DFT results

Formula; Space group; Method; Formation energy [eV per atom]
1T-VS2; P-3m1, trigonal; DFT (r2SCAN); -1.02